Simulation summary

Compound, Space group, Case, Theory, Remark, Result
In-Zn-O in the amorphous phase (In:Zn at. ratio 2:1), -, "O atom (bonded to 2 In and 2 Zn; 3.06 Å from the defect) at an O vacancy holding one H (charge +1; as H on metal; the missing O was bonded to 3 In; nearest metals In at 2.0 Å, In at 2.3 Å, In at 3.4 Å, In at 3.6 Å and In at 3.8 Å)", DFT (r2SCAN), "not checked against measurements; a learned potential made the glass; without the cell's charged background, about 0.2 eV higher per unit of positive charge; with the core hole its sign may differ", initial-state ΔBE(O 1s) vs. the O mean in the defect-free film 0.35 eV; initial-state ΔBE(O 1s) vs. the same atom without the defect 0.00 eV
diffusion of the pair of substitutional Nb and a vacancy on Al sites along the Σ3 (112)[1-10] symmetric tilt grain boundary in CsCl-type IrAl, -, -, RPBE, not checked against measurements, point-defect segregation energy from bulk IrAl (negative if exothermic) -0.43 eV
Si-terminated ZrSi2(021) with N at the transition state for inward diffusion, -, "axes c < a < b, the most weakly bound atom of an adsorbed layer of 4.9 N atoms/nm² (3 per cell), with the others left on the surface, between its most stable site up to 2.58 Å deep and that 2.58 to 5.16 Å deep", rev-vdW-DF2, -, height of the nitrogen atom over the uppermost atoms of the pristine surface -4.17 angstrom; nearest-neighbor N–Si distance 1.68 angstrom; nearest-neighbor N–Zr distance 2.03 angstrom; nearest-neighbor N–N distance between this atom and the rest of the layer 5.65 angstrom; partial charge on N from Bader analysis -1.74 e
HF attack on a Cd(OH)(H2O)2-SH cluster representing CdS with Cd–S bond rupture in aqueous medium, -, "3 further explicit waters, etchant at 1 mol/L, a path on which the metal first binds the new group", r²SCAN-D4/SMD//B3LYP-D4, "this method missed its lab check; the change with temperature is unreliable; the metal has fewer neighbors than in many solids, so may react far more easily than its film; the metal may hold too few waters; ωB97M-V's barriers on metals are below measured ones", log10 of the Eyring rate constant per bond (s⁻¹) at 80 °C and 1 M etchant 3.8
amorphous InGaZnO_x (In/Ga/Zn molar ratio 2/3/1), -, "Ga atom (bonded to 4 O at 1.79 to 1.95 Å), defect-free, quenched sample 4", HSE06 on r²SCAN geometries, such values missed their lab check; a learned potential made the glass, C_Q(⁷¹Ga) -18.8 MHz
β-gallium oxide, C2/m, "nearest-neighbor Sn_Ga–C_O pair, charge +1, on the O site with 3 Ga at 1.84 to 1.94 Å and the Ga site with 6 O at 1.94 to 2.07 Å, atom: C with 1 O at 1.58 Å, 2 Ga at 1.94 Å and 1 Sn at 2.09 Å, part of the defect", HSE06 ΔSCF on r²SCAN geometries, such values missed their lab check, C 1s BE shift referenced to the C_i defect with charge +4 -8.06 eV
cubic aluminum antimonide, F-43m, "recoiling Al atom, bonded to 4 Sb, 144-atom cell at 0 K, kicked along [-1 1 0.2], 43° from pointing at a bonded neighbour, on a line that passes 0.6 Å from the Al atom 4.3 Å ahead", r²SCAN molecular dynamics, -, peak displacement of the struck atom (6.91 eV recoil) 3.34 angstrom; peak displacement of the struck atom (8.29 eV recoil) 4.14 angstrom; peak displacement of the struck atom (9.09 eV recoil) 5.69 angstrom; peak displacement of the struck atom (9.95 eV recoil) 5.88 angstrom
ordered inverse spinel zinc orthostannate, P4122, "Mo_Zn center, on the 4a site with 6 O neighbours at a mean 2.13 Å", DD-RSH-CAM, -, "r_min(Mo–O), charge state q = +4 1.77 angstrom; Mo displacement from the ideal lattice site, charge state +4 0.14 angstrom; r_min(Mo–O), charge state q = +3 1.89 angstrom; Mo displacement from the ideal lattice site, charge state +3 0.03 angstrom; r_min(Mo–O), charge state q = +2 1.99 angstrom; Mo displacement from the ideal lattice site, charge state +2 0.04 angstrom"